Computed values

| crystal | symmetry | case | method | result |
|---|---|---|---|---|
| Pd3AgB | Amm2 | - | r2SCAN | nearest-neighbour bond length d(Pd–B) 1.99 Å; nearest-neighbour bond length d(Ag–B) 2.40 Å |
| Ag5Zn2Ga5 | C2/m, monoclinic | - | r2SCAN | plasma frequency ω_p 5.70 eV; RMS Fermi velocity 9.37 ×10⁵ m/s; resistivity–mean free path product (ρλ) 14.9 ×10⁻¹⁶ Ω m²; lowest free-carrier plasma energy 4.86 eV; maximum plasma frequency 6.49 eV; product of resistivity and electron mean free path along the most favourable axis 11.6 ×10⁻¹⁶ Ω m² |
| Hf6RhBi2 | P-62m, hexagonal | - | r2SCAN | principal EFG component V_zz at the Rh site 17.4 ×10²¹ V/m²; asymmetry parameter of the electric field gradient at Rh 0.00; principal EFG component V_zz at the Bi site -4.98 ×10²¹ V/m²; asymmetry parameter of the electric field gradient at Bi 0.00; size of the Bi NMR quadrupolar coupling C_Q 50.8 MHz; max. NQR freq. (Bi) 8.47 MHz |
| CsCl-type MgRh | - | - | r2SCAN | L* 78; redness (a*) 1; CIELAB b* 3; CIELAB chroma C* 3 |
| CsFeScS3 | Cmcm, orthorhombic | - | HSE06 | calculated electronic band gap 1.81 eV |
| NbGaGe | Cmcm, orthorhombic | - | r2SCAN | minimum Ga–Ga interatomic distance 2.60 Å; minimum Ge–Ge interatomic distance 2.64 Å; nearest-neighbour bond length d(Nb–Ge) 2.65 Å |
| Na2RuO3 | C2/c, monoclinic | - | r2SCAN | Pugh ratio (K/G) 1.68; longitudinal wave velocity 6.28 km/s; transverse sound velocity 3.62 km/s; average sound speed v_avg 4.01 km/s; Debye temperature θ_D 536 K; minimum lattice thermal conductivity 1.5 W/m-K |
| InNb4O5F | P4/mmm, tetragonal | - | r2SCAN | resistivity–mean free path product along the worst axis 276 ×10⁻¹⁶ Ω m² |
| SrBiO(BO3) | C2/m | - | r2SCAN | size of the Bi NMR quadrupolar coupling C_Q 882 MHz; max. NQR freq. (Bi) 145 MHz; principal EFG component V_zz at the B site 3.13 ×10²¹ V/m²; asymmetry parameter of the electric field gradient at B 0.06; size of the B NMR quadrupolar coupling C_Q 3.07 MHz; max. NQR freq. (B) 1.53 MHz |
| LiMnF4·H2O | Pnma, orthorhombic | - | r2SCAN+U | shear modulus G 30.7 GPa; Young modulus 76.0 GPa; Poisson's ratio 0.24; calculated density 2.93 g/cm³; bulk modulus B 46.7 GPa; universal anisotropy index A^U 0.69 |
| PuSb2 | Cmce, orthorhombic | 121Sb Mössbauer parameters | r2SCAN+rVV10 | average isomer shift relative to InSb -0.43 mm/s |
| Ca6ZnGa5 | Cmmm, orthorhombic | - | r2SCAN | wavelength of the dip in reflectivity 490 nm; reflectivity at the dip wavelength 51 % |
| SrAg2RuF8 | P2/m | - | HSE06 | calculated minimum direct band gap 2.26 eV |
| CdTc2O8 | P-3m1, trigonal | - | r2SCAN+rVV10 | mean Cd Bader volume 14.4 Å3; mean Tc Bader volume 10.6 Å3; mean O Bader volume 15.9 Å3 |
| CrRh4ZnGa2 | P4/mmm | - | r2SCAN | mean Cr Bader volume 9.6 Å3; mean Rh Bader volume 16.4 Å3; mean Zn Bader volume 10.3 Å3; mean Ga Bader volume 11.1 Å3 |
| Ba2HfOS3 | Immm, orthorhombic | - | r2SCAN shifted to the HSE06 gap | refractive index n along [100] at λ = 589 nm 2.30; index of refraction along b at a wavelength of 589 nm 2.49; refractive index at 589 nm for light polarized along c 2.47 |
| C20H22N4O6 | P-1, triclinic | - | r2SCAN+rVV10 | nearest-neighbour bond length d(H–O) 1.01 Å; nearest-neighbour bond length d(C–H) 1.08 Å; nearest-neighbour bond length d(O–N) 1.23 Å; nearest-neighbour bond length d(C–O) 1.33 Å; nearest-neighbour bond length d(C–N) 1.34 Å |
| AlCr2VS6 | R3 | - | r2SCAN | size of the V NMR quadrupolar coupling C_Q 8.81 MHz; max. NQR freq. (V) 1.89 MHz |
| CaLaAgAl | F-43m, cubic | - | r2SCAN | number of 5d electrons per lanthanum atom in filled states 2.5; barycentre of the filled part of the La 5d band referenced to the Fermi energy -1.68 eV; number of 4f electrons per lanthanum atom in filled states 0.1; barycentre of the filled part of the La 4f band referenced to the Fermi energy -1.14 eV; number of 4d electrons per silver atom in filled states 9.8; barycentre of the filled part of the Ag 4d band referenced to the Fermi energy -4.76 eV |
| Rb(UO2)2(C2O4)2(OH)·2H2O | P21/m, monoclinic | - | r2SCAN+U | calculated density 3.85 g/cm³ |
| Dy3CuGeS7 | P63 | - | r2SCAN shifted to the HSE06 gap | ordinary index n_o at 589 nm (E ⊥ c) 2.78; refractive index at 589 nm for light polarized along c 2.71 |
| LiCr(PO4)F | P-1 | - | HSE06 | calculated electronic band gap 4.20 eV |
| TaCoIrZn | F-43m, cubic | - | r2SCAN | stiffness matrix element C11 291 GPa; stiffness matrix element C12 201 GPa; stiffness matrix element C44 126 GPa |
| BaLaAlSe4 | P21/m, monoclinic | - | r2SCAN+rVV10 | size of the La NMR quadrupolar coupling C_Q 46.4 MHz; max. NQR freq. (La) 9.09 MHz; principal EFG component V_zz at the Al site -0.50 ×10²¹ V/m²; asymmetry parameter of the electric field gradient at Al 0.54; size of the Al NMR quadrupolar coupling C_Q 1.76 MHz; max. NQR freq. (Al) 0.502 MHz |